{"compound": "scandium iron aluminum germanide (Sc2FeAl4Ge2)", "space_group": "No. 139", "system": "(1 0 0) face, 4.0 Å thick layer", "method": "EV93", "DOS within ~0.2 eV of EF [states/eV per atom]": 0.450, "spin polarization P close to the Fermi level [%]": 6.77, "largest local spin magnetic moment μ_spin [μB]": 2.126}
{"compound": "copper platinum antimonide (CuPtSb)", "space_group": "No. 64", "system": "(1 1 0) face, 9.8 Å thick layer", "method": "r2SCAN+D3(BJ)", "DOS within ~0.2 eV of EF [states/eV per atom]": 0.416}
{"compound": "AuCu4 intermetallic", "space_group": "No. 71", "system": "(0 1 0) face, 7.1 Å thick layer", "method": "r2SCAN+D4", "DOS within ~0.2 eV of EF [states/eV per atom]": 0.297}
{"compound": "alpha-iron disilicide (1 1 0)", "system": "11.4 Å thick layer", "method": "LDA", "DOS within ~0.2 eV of EF [states/eV per atom]": 0.382}
{"compound": "Rh8Al intermetallic", "space_group": "No. 139", "system": "(1 1 0) face, 22.7 Å thick layer", "method": "vdW-DF2", "DOS within ~0.2 eV of EF [states/eV per atom]": 1.506}
{"compound": "Nb2W3Mo4 intermetallic", "space_group": "No. 164", "system": "(10-10) face, 7.7 Å thick layer", "method": "HISS+SOC", "DOS within ~0.2 eV of EF [states/eV per atom]": 0.537}
{"compound": "Mg3Zr2 intermetallic", "space_group": "No. 166", "system": "(0001) face, 12.9 Å thick layer", "method": "PBEsol", "DOS within ~0.2 eV of EF [states/eV per atom]": 1.479}
{"compound": "RaRhF6", "space_group": "R-3m", "system": "(11-20) surface, 11.4 Å film", "method": "PBEsol", "DOS within ~0.2 eV of EF [states/eV per atom]": 0.904, "spin polarization P close to the Fermi level [%]": -96.92, "largest local spin magnetic moment μ_spin [μB]": 0.623}
{"compound": "Ca4Mg intermetallic", "space_group": "No. 87", "system": "(1 1 0) face, 20.3 Å thick layer", "method": "HSE06", "DOS within ~0.2 eV of EF [states/eV per atom]": 0.985}
{"compound": "MnAu2Ag intermetallic", "space_group": "No. 119", "method": "PBEsol", "DOS within ~0.2 eV of EF [states/eV per atom]": 0.383, "mean magnitude of the group velocity on the Fermi surface [10⁵ m/s]": 6.977, "spin polarization P close to the Fermi level [%]": -25.03, "Voigt–Reuss–Hill shear modulus [GPa]": 39.38, "Young's modulus (Voigt–Reuss–Hill average) [GPa]": 108.4, "C11 [GPa]": 173.5}
{"compound": "neodymium nickel antimonide (NdNi2Sb2)", "space_group": "No. 129", "method": "r²SCAN", "DOS within ~0.2 eV of EF [states/eV per atom]": 1.397, "spin polarization P close to the Fermi level [%]": 66.39, "largest local spin magnetic moment μ_spin [μB]": 2.998}
{"compound": "lithium magnesium platinum antimonide (LiMgPtSb)", "space_group": "No. 216", "method": "HSE06", "DOS within ~0.2 eV of EF [states/eV per atom]": 0.069}